DFT results

* orthorhombic W2NiB2 (space group Immm): DFT-r2SCAN shear modulus of elasticity 209.6 GPa, E 524 GPa
* NbTc2Al (space group Fm-3m): DFT-r2SCAN shear modulus of elasticity 95 GPa, E 251 GPa
* tetragonal GdRuSi (space group P4/nmm): DFT-r2SCAN shear modulus of elasticity 60 GPa, E 150 GPa
* ZrTiAl4 (space group F-43m): DFT-r2SCAN shear modulus of elasticity 102 GPa, E 239 GPa
* Hg2CmF7 (space group Aem2): DFT-r2SCAN shear modulus of elasticity 22 GPa, E 61 GPa
* LiGeBO4 (space group I-4): DFT-r2SCAN shear modulus of elasticity 63 GPa, E 156 GPa
* orthorhombic YW2B6 (space group Immm): DFT-PBE shear modulus of elasticity 172 GPa, E 419 GPa
* cubic Cs3InCl6 (space group F-43m): DFT-r2SCAN shear modulus of elasticity 6 GPa, E 17 GPa
* monoclinic AlSbO2F4 (space group P21/c): DFT-r2SCAN shear modulus of elasticity 71 GPa, E 152 GPa
* hexagonal Ti2SnSb (space group P-6m2): DFT-r2SCAN shear modulus of elasticity 47 GPa, E 121 GPa
* tetragonal PbZrO4 (space group I41/a): DFT-r2SCAN shear modulus of elasticity 42 GPa, E 116 GPa
* cubic HoMg (space group Pm-3m): DFT-PBE shear modulus of elasticity 20 GPa, E 51 GPa